Simulation summary

Calculations on LiCa2NS [P4/mmm, #123] with PET-MAD-S 1.6+D3(BJ) (machine-learned potential) yield a G_VRH of 55.20 GPa, an E_Hill of 131.2 GPa, a second-order elastic constant C11 of 173.1 GPa, a second-order elastic constant C12 of 37.94 GPa, a second-order elastic constant C13 of 19.80 GPa and a second-order elastic constant C33 of 137.1 GPa.
Calculations on SrZn2Cl4F2 [C2/m] with r2SCAN+D4 yield a heat of formation of -2.2 eV/atom.
Calculations on La3TaO7 [C2221] with HSE06 yield a calculated band gap E_g of 5.3 eV. Experiment gives La3TaO7 (orthorhombic weberite, Cmcm) a band gap of 4.6 eV.
Calculations on TiMnPb [P6_3/mmc, #194] with PBEsol+SOC (remark: doubtful) yield a magnetization M of 0.8 Bohr magnetons per atom.